Computed values

Q: What does transition-state theory on rev-vdW-DF2 on r2SCAN+rVV10 geometries give for one O atom on free-standing graphene with a single C vacancy whose 3 rim atoms are replaced by N (remark: not checked against measurements; bonds of the sheet break open; rough, by a factor of ten or more; no tunnelling)?
A: The log₁₀(k/s⁻¹) for through-sheet barrier crossing from the landing site at 25 °C is -28.8 and the log₁₀(k/s⁻¹) for through-sheet barrier crossing from the landing site at 400 °C is -5.7.

Q: What does transition-state theory on rev-vdW-DF2 on r2SCAN+rVV10 geometries give for a lone Si atom on freestanding monolayer h-BN hosting a 21.8° tilt boundary of 5–7 rings with homonuclear B–B bonds (relaxed defect not equivalent on both faces, the upper face chosen by convention) (remark: not checked against measurements; bonds of the sheet break open; the atom probably desorbs more easily than it passes; rough, by a factor of ten or more; no tunnelling)?
A: The log10 of the rate of crossing the barrier through the sheet in s⁻¹, from where it lands from above, 25 °C is -23.7 and the log10 of the rate of crossing the barrier through the sheet in s⁻¹, from where it lands from above, 400 °C is -3.7.